{"formula": "cassiterite (O₂Sn)", "case": "O self-interstitial (Oᵢ), charge +1, spin 1/2, about C1 symmetry, nucleus: Sn with 7 O at 1.94 to 2.34 Å, 2.28 Å from the atom with the most spin", "xc": "PBEsol on HSE06 geometries", "remark": "the isotropic part lacks core polarization", "Fermi contact term of the ¹¹⁹Sn hyperfine interaction [MHz]": 3.29, "anisotropic part (A∥ − a)/2 of the ¹¹⁹Sn hyperfine interaction [MHz]": 0.39}
{"formula": "a-InGaZnO (In:Ga:Zn = 4:1:1)", "case": "mean spectrum of 8 random O atoms, non-defective cell, melt-quench realization 1, spectrum broadened by 1 eV, photon energies calibrated using the experimental ZnO peak", "xc": "r²SCAN with a full core hole", "remark": "such values missed their lab check; a learned potential made the glass", "O K-edge onset energy (σ = 0.25 Mb) [eV]": 531.54, "E_centroid (O K-edge XAS, 528–548 eV) [eV]": 538.44, "photon energy of the 1st of 2 absorption maxima at the oxygen K edge [eV]": 533.7, "O K-edge absorption peak energy (2nd of 2 peaks) [eV]": 537.7}
{"formula": "free-standing (110) slab of polar orthorhombic (Pca21) ZrO₂ with 8 cation layers", "case": "bulk P along [001], HCl surface density of 3 per 37 Å² on each of the two faces", "xc": "r²SCAN+rVV10", "remark": "not checked against measurements", "Δd_1,2/d_bulk (cation layers counted from the surface, average of both surfaces) [%]": 7.0, "Δd_2,3/d_bulk (cation layers counted from the surface, average of both surfaces) [%]": -3.2, "Δd_3,4/d_bulk (cation layers counted from the surface, average of both surfaces) [%]": 3.7, "Δd_4,5/d_bulk (cation layers counted from the surface, average of both surfaces) [%]": -1.6}
{"formula": "N₂OSi₂", "sg": "Cmc2₁, #36", "case": "Bi on the Si site (Bi_Si)", "xc": "HSE06", "remark": "spin-orbit coupling matters here, and is left out; the host's gap may be too narrow; this method missed its lab check", "(+/0) charge transition level above the VBM [eV]": 1.95, "(+/0) charge transition level below the CBM [eV]": 4.65, "(0/−) charge transition level above the VBM [eV]": 2.49, "(0/−) charge transition level below the CBM [eV]": 4.10, "(−/3−) charge transition level above the VBM [eV]": 5.72, "(−/3−) charge transition level below the CBM [eV]": 0.88}
{"formula": "interstitial S at the (10 6̄ 4̄ 1)/(8 6̄ 2̄ 9̄) asymmetric grain boundary (70°) of hcp Ru", "case": "ML-potential energy ranking 2 of 76 (1 = lowest energy), solute loading 0.99 atoms per nm²", "xc": "PBEsol + Landauer transport", "remark": "the same calculation in r2SCAN missed its lab check on pure metals' clean boundaries; the solute changed the boundary's structure", "segregation-induced change in GB specific resistance [fΩ m²]": 0.032, "resistance–area product (RA) [fΩ m²]": 0.795, "mean electron reflection probability for incidence from the (10 6̄ 4̄ 1) grain [%]": 52.7, "mean electron reflection probability for incidence from the (8 6̄ 2̄ 9̄) grain [%]": 58.4, "Landauer conductance divided by cross-sectional area [×10¹⁵ S/m²]": 0.6985}
{"formula": "polar orthorhombic (Pca21) ZrO2 with Ca on 3.12% of the cation sites and compensating vacancies on 1.56% of the O sites", "case": "(001) film at -1% biaxial strain, one quasi-random Zr31CaO63 cell, single domain, axis 1 the long one and 3 along the polarization as counted from fluorite", "xc": "PBEsol", "remark": "not checked against measurements", "elastic stiffness constant C11 [GPa]": 383, "elastic stiffness constant C22 [GPa]": 366, "elastic stiffness constant C33 [GPa]": 374, "elastic stiffness constant C23 [GPa]": 133, "elastic stiffness constant C13 [GPa]": 126, "elastic stiffness constant C12 [GPa]": 168}
{"formula": "cubic CeO₂", "case": "Na on the Ce site (Na_Ce)", "xc": "r²SCAN with HSE06 band edges", "remark": "such peaks were too low in GaN", "vertical emission energy for radiative electron capture by the 0 state [eV]": 1.39}
{"formula": "tetragonal P42/nmc HfO₂ co-doped with Ta on 6.25% of cation sites and N on 3.12% of anion sites", "case": "relaxed lattice parameters and positions (zero stress), one Hf₃₀Ta₂O₆₂N₂ SQS, no configurational averaging", "xc": "HSE06 on r²SCAN+rVV10 geometries", "remark": "not checked against measurements; the tetragonal cell is distorted, and is tetragonal only on average", "calculated E_g (counting any defect levels) [eV]": 5.37}
{"formula": "gas-phase dissociation Ru(EtCp)(CO)2 → Ru(CO)2 + EtCp", "xc": "ωB97M-V//ωB97X-D3(BJ)", "remark": "not checked against measurements", "bond dissociation energy D_0 [eV]": 4.17}
{"formula": "gas-phase reaction TiH(OMe)3 → TiH(OMe)2 + OMe", "xc": "ωB97M(2)//PBE0-D3(BJ)", "remark": "not checked against measurements", "reaction enthalpy for bond cleavage at 298 K [kJ/mol]": 426.0}
{"formula": "the aqueous equilibrium [MoO2(OH)2(H2O)] + C4H6O5 ⇌ [MoO2(C4H4O5)(H2O)2] + H2O", "case": "ligand, in any protonation state: L-malate", "xc": "ωB97M-V/SMD//B3LYP-D4 with 12 explicit outer waters", "remark": "not checked against measurements, and ωB97M-V/SMD's mean absolute error on binding constants is 1.8 log units", "base-10 logarithm of the equilibrium constant at 25 °C": 4.5, "Δ_rG⦵(25 °C) [kJ/mol]": -25.7}
{"formula": "rupture of the Si–N linkage of Si(NH₂)₃-NH₂, a molecular model of silicon nitride, by HF together with H₃PO₄ in aqueous medium", "case": "associative reaction path, 1 M etchant as a preformed complex, 3 added explicit waters", "xc": "PBE0-D3(BJ)/SMD//B3LYP-D4", "remark": "this method missed its lab check; ωB97M-V's Si-N barriers are far below those from measured etch rates", "Gibbs energy of activation at 25 °C taken as the largest increase from the reactants or any preceding minimum on or off the reaction path [kJ/mol]": 109.7, "log10 of the reaction rate per bond in 1/s from the Eyring equation at 25 °C with the preassociated etchant complex at 1 M": -6.4}
{"formula": "gas-phase dissociation Mo(iPrCp)H2⁺ (rearranged) → Mo(iPrCp)H⁺ + H", "xc": "ωB97M-V//ωB97X-D3(BJ)", "remark": "not checked against measurements; a ground state's spin is unsure", "E_diss at 0 K [eV]": 2.57}
{"formula": "gas-phase dissociation nPr → C3H6 + H", "case": "parent molecule: propyl radical", "xc": "B2GP-PLYP-D3(BJ)//ωB97X-D3(BJ)", "remark": "not checked against measurements", "bond dissociation energy D_0 [eV]": 1.37}
{"formula": "one Nb atom on freestanding single-layer h-BN with an isolated N monovacancy", "case": "as adsorbed, bottom-side approach", "xc": "r²SCAN+rVV10", "remark": "this method missed its lab check", "height above the mid-plane of the sheet [Å]": -1.85}
{"formula": "Co adatom on Co(0001), 1.5% biaxial compression", "xc": "transition-state theory on RPBE", "remark": "not checked against measurements; only a scale, as the barrier is under 3 kT", "single-path hopping rate in the most favourable direction at 250 °C [s⁻¹]": 1.7e+11, "single-path hopping rate in the most favourable direction at 400 °C [s⁻¹]": 3.1e+11}